{"formula": "gas-phase proton-transfer reaction Al(C2H5)2(OH) + H2O → Al(C2H5)(OH)2 + C2H6", "xc": "PW6B95-D3(BJ)//ωB97X-D3(BJ)", "remark": "the same calculation in ωB97M-V missed its lab check on activation energies", "ΔH‡(298 K) relative to separated reactants on the singlet surface [kJ mol⁻¹]": -11.6}
{"formula": "gas-phase proton-transfer reaction MoCl3F3 + HCl → MoCl4F2 + HF", "xc": "PBE0-D3(BJ)//ωB97X-D3(BJ)", "remark": "the same calculation in ωB97M-V missed its lab check on activation energies", "ΔH‡(298 K) relative to separated reactants on the singlet surface [kJ mol⁻¹]": 72.2}
{"formula": "gas-phase protonolysis of (MeCp)Rh(chd) by HCOOH, giving Rh(HCOO)(chd) and MeCpH", "case": "MeCpH: 1-methylcyclopentadiene, chd: 1,3-cyclohexadiene", "xc": "PBE0-D3(BJ)//ωB97X-D3(BJ)", "remark": "the same calculation in ωB97M-V missed its lab check on activation energies", "ΔH‡(298 K) relative to separated reactants on the singlet surface [kJ mol⁻¹]": 101.1}
{"formula": "ligand-exchange pathway from MoF5 + BCl3 to MoClF4 + BCl2F in the gas phase", "xc": "PBE0-D3(BJ)//ωB97X-D3(BJ)", "remark": "not checked against measurements", "enthalpic barrier at 298 K from infinitely separated reactants along the doublet reaction path [kJ mol⁻¹]": -12.7}
{"formula": "gas-phase proton-transfer reaction TaH2Cl3 + H2 → TaH3Cl2 + HCl", "xc": "CCSD(T)//ωB97X-D3(BJ)", "remark": "the same calculation in ωB97M-V missed its lab check on activation energies; the saddle lies below the separated products; its basis overbinds saddles with such heavy atoms, so the barrier is probably too low", "ΔH‡(298 K) relative to separated reactants on the singlet surface [kJ mol⁻¹]": 126.2}
{"formula": "vapor-phase protonolysis of Nb(N(CH3)2)5 with CH3OH, yielding Nb(N(CH3)2)4(CH3O) + HN(CH3)2", "xc": "PBE0-D3(BJ)//ωB97X-D3(BJ)", "remark": "the same calculation in ωB97M-V missed its lab check on activation energies", "ΔH‡(298 K) relative to separated reactants on the singlet surface [kJ mol⁻¹]": -8.4}
{"formula": "ligand-exchange pathway from VOCl3 + SiH(CH3)3 to VH(O)Cl2 + SiCl(CH3)3 in the gas phase", "xc": "CCSD(T)//ωB97X-D3(BJ)", "remark": "not checked against measurements; its basis overbinds saddles with such heavy atoms, so the barrier is probably too low", "ΔH‡(298 K) relative to separated reactants on the singlet surface [kJ mol⁻¹]": 72.4}
{"formula": "the gas-phase ligand exchange MoI4 + SiH(CH3)3 → MoHI3 + SiI(CH3)3", "xc": "PBE0-D3(BJ)//ωB97X-D3(BJ)", "remark": "not checked against measurements", "ΔH‡(298 K) relative to separated reactants on the triplet surface [kJ mol⁻¹]": 58.4}
{"formula": "gas-phase proton-transfer reaction VOCl3 + HI → VOCl2I + HCl", "xc": "CCSD(T)//ωB97X-D3(BJ)", "remark": "the same calculation in ωB97M-V missed its lab check on activation energies; its basis overbinds saddles with such heavy atoms, so the barrier is probably too low", "ΔH‡(298 K) relative to separated reactants on the singlet surface [kJ mol⁻¹]": 65.5}
{"formula": "gas-phase reaction (EtCp)Rh(CO)₂ + HCl → RhCl(CO)2 + EtCpH", "case": "EtCpH: 1-ethylcyclopentadiene", "xc": "PBE0-D3(BJ)//ωB97X-D3(BJ)", "remark": "the same calculation in ωB97M-V missed its lab check on activation energies; the saddle lies below the separated products", "ΔH‡(298 K) relative to separated reactants on the singlet surface [kJ mol⁻¹]": 84.5}
{"formula": "ligand-exchange pathway from GaF3 + SiH(CH3)3 to GaHF2 + SiF(CH3)3 in the gas phase", "xc": "CCSD(T)//ωB97X-D3(BJ)", "remark": "not checked against measurements; its basis overbinds saddles with such heavy atoms, so the barrier is probably too low", "ΔH‡(298 K) relative to separated reactants on the singlet surface [kJ mol⁻¹]": -16.5}
{"formula": "gas-phase proton-transfer reaction Al(C2H5)(OH)2 + H2O → Al(OH)3 + C2H6", "xc": "PBE0-D3(BJ)//ωB97X-D3(BJ)", "remark": "the same calculation in ωB97M-V missed its lab check on activation energies", "ΔH‡(298 K) relative to separated reactants on the singlet surface [kJ mol⁻¹]": -14.1}
{"formula": "gas-phase protolysis WHCp2(OH) + H2O → WCp2(OH)2 + H2", "xc": "PBE0-D3(BJ)//ωB97X-D3(BJ)", "remark": "the same calculation in ωB97M-V missed its lab check on activation energies", "ΔH‡(298 K) relative to separated reactants on the singlet surface [kJ mol⁻¹]": 181.1}
{"formula": "gas-phase reaction Hf(CH3O)(MeCp)2(CH3) + Si(NH2)4 → Hf(CH3O)(MeCp)(CH3)(NH2) + Si(NH2)3(cyclo[C(CH3)CHCHCHCH])", "case": "second reactant: a molecular model of an amino group; surface modeled: silicon nitride", "xc": "PW6B95-D3(BJ)//ωB97X-D3(BJ)", "remark": "not checked against measurements; the saddle lies below the separated products; another of the model's groups binds in the highest saddle, which may lie too low", "ΔH‡(298 K) relative to separated reactants on the singlet surface [kJ mol⁻¹]": 114.0}
{"formula": "the gas-phase ligand exchange Ta((CH3)3CN)(N(CH3)2)3 + SiH2Cl2 → TaH((CH3)3CN)(N(CH3)2)2 + SiHCl2N(CH3)2", "xc": "ωB97M-V//ωB97X-D3(BJ)", "remark": "not checked against measurements", "ΔH‡(298 K) relative to separated reactants on the singlet surface [kJ mol⁻¹]": 19.7}
{"formula": "gas-phase proton-transfer reaction AlH(CH3)F + HF → AlHF2 + CH4", "xc": "ωB97M-V//ωB97X-D3(BJ)", "remark": "this method missed its lab check on activation energies", "ΔH‡(298 K) relative to separated reactants on the singlet surface [kJ mol⁻¹]": -24.4}
{"formula": "the gas-phase oxidative addition RhCp + HF → RhHCpF", "xc": "r²SCAN-D4//ωB97X-D3(BJ)", "remark": "the same calculation in ωB97M-V missed its lab check on activation energies", "ΔH‡(298 K) relative to separated reactants on the singlet surface [kJ mol⁻¹]": -18.1}
{"formula": "gas-phase proton-transfer reaction TiFI3 + HF → TiF2I2 + HI", "xc": "CCSD(T)//ωB97X-D3(BJ)", "remark": "the same calculation in ωB97M-V missed its lab check on activation energies; its basis overbinds saddles with such heavy atoms, so the barrier is probably too low", "ΔH‡(298 K) relative to separated reactants on the singlet surface [kJ mol⁻¹]": 41.3}
{"formula": "reaction MoO2F2(g) + Si2Cl6(g) → MoO2(SiCl3)F(g) + SiCl3F(g)", "xc": "ωB97M-V//ωB97X-D3(BJ)", "remark": "not checked against measurements", "ΔH‡(298 K) relative to separated reactants on the singlet surface [kJ mol⁻¹]": 187.5}
{"formula": "gas-phase abstraction reaction of WF6 with GeH3 to give WF5 and GeH3F", "xc": "PW6B95-D3(BJ)//ωB97X-D3(BJ)", "remark": "the same calculation in ωB97M-V missed its lab check on activation energies; strong spin-orbit coupling is left out", "enthalpic barrier at 298 K from infinitely separated reactants along the doublet reaction path [kJ mol⁻¹]": -10.7}
{"formula": "gas-phase silylation W((CH3)3CN)2(N(CH3)2)2 + SiH4 → W((CH3)3CN)2(N(CH3)2)(SiH3) + HN(CH3)2", "xc": "r²SCAN-D4//ωB97X-D3(BJ)", "remark": "not checked against measurements", "ΔH‡(298 K) relative to separated reactants on the singlet surface [kJ mol⁻¹]": 123.7}
{"formula": "gas-phase reaction MoCp2 + Si(OOH)(OSiH3)3 → MoH(OOSi(OSiH3)3)Cp2", "case": "second reactant: a molecular model of a hydroperoxide; surface modeled: silica", "xc": "PW6B95-D3(BJ)//ωB97X-D3(BJ)", "remark": "not checked against measurements", "ΔH‡(298 K) relative to separated reactants on the triplet surface [kJ mol⁻¹]": 34.9}
{"formula": "abstraction reaction W(CH3)6 + O → W(CH2)(CH3)5 + OH in the gas phase", "xc": "ωB97M-V//ωB97X-D3(BJ) (ωB97X-V for some structures)", "remark": "this method missed its lab check on activation energies", "ΔH‡(298 K) relative to separated reactants on the triplet surface [kJ mol⁻¹]": -1.6}
{"formula": "SiF4 + GeH2 → GeH2FSiF3 (insertion, gas phase)", "xc": "r²SCAN-D4//ωB97X-D3(BJ)", "remark": "the same calculation in ωB97M-V missed its lab check on activation energies", "ΔH‡(298 K) relative to separated reactants on the singlet surface [kJ mol⁻¹]": 21.6}
{"formula": "gas-phase protolysis Co(EtCp)2 + HI → Co(EtCp)I + EtCpH", "case": "EtCpH: 1-ethylcyclopentadiene", "xc": "r²SCAN-D4//ωB97X-D3(BJ)", "remark": "the same calculation in ωB97M-V missed its lab check on activation energies", "H(TS) − H(separated reactants) at 298 K on the quartet path [kJ mol⁻¹]": 86.3}
{"formula": "gas-phase proton-transfer reaction Al(CH3)I2 + HI → AlI3 + CH4", "xc": "PW6B95-D3(BJ)//ωB97X-D3(BJ)", "remark": "the same calculation in ωB97M-V missed its lab check on activation energies", "ΔH‡(298 K) relative to separated reactants on the singlet surface [kJ mol⁻¹]": 15.0}
{"formula": "protonolysis channel of the gas-phase ScCl3 + CH3C(O)OH reaction leading to Sc(CH3C(O)O)Cl2 + HCl", "xc": "CCSD(T)//ωB97X-D3(BJ)", "remark": "the same calculation in ωB97M-V missed its lab check on activation energies; the saddle lies below the separated products; its basis overbinds saddles with such heavy atoms, so the barrier is probably too low", "ΔH‡(298 K) relative to separated reactants on the singlet surface [kJ mol⁻¹]": -86.9}
{"formula": "gas-phase reaction of RuCl4 with H2O giving the oxidative-addition product RuH(OH)Cl4", "xc": "PW6B95-D3(BJ)//ωB97X-D3(BJ)", "remark": "the same calculation in ωB97M-V missed its lab check on activation energies; the saddle lies below the product; a ground state's spin is unsure; spin-contaminated", "ΔH‡(298 K) relative to separated reactants on the triplet surface [kJ mol⁻¹]": 248.8}
{"formula": "gas-phase reaction of IrH(PF3)3 with CH3OH giving the oxidative-addition product IrH2(CH3O)(PF3)3", "xc": "PW6B95-D3(BJ)//ωB97X-D3(BJ)", "remark": "the same calculation in ωB97M-V missed its lab check on activation energies; the saddle lies below the product; strong spin-orbit coupling is left out", "ΔH‡(298 K) relative to separated reactants on the singlet surface [kJ mol⁻¹]": 99.7}
{"formula": "gas-phase reaction of RhH(CO)3 with SiHCl3 giving the oxidative-addition product RhH2(SiCl3)(CO)3", "xc": "r²SCAN-D4//ωB97X-D3(BJ)", "remark": "the same calculation in ωB97M-V missed its lab check on activation energies", "ΔH‡(298 K) relative to separated reactants on the singlet surface [kJ mol⁻¹]": -22.6}
{"formula": "gas-phase reaction of Pt(CH2CHCH2)2 with GeH4 giving the oxidative-addition product PtH(CH2CHCH2)2(GeH3)", "xc": "ωB97M-V//ωB97X-D3(BJ)", "remark": "this method missed its lab check on activation energies", "ΔH‡(298 K) relative to separated reactants on the singlet surface [kJ mol⁻¹]": 30.3}
{"formula": "gas-phase reaction Ru(tmm)(CO)2 + HOSiH2OSiH2OH → RuH(OSiH2OSiH2OH)(tmm)(CO)2", "case": "second reactant: a molecular model of a pair of neighbouring silanols; surface modeled: silica; tmm: trimethylenemethane", "xc": "r²SCAN-D4//ωB97X-D3(BJ)", "remark": "not checked against measurements; a proton relay through the neighboring OH wasn't searched, and can be far lower", "ΔH‡(298 K) relative to separated reactants on the triplet surface [kJ mol⁻¹]": 159.9}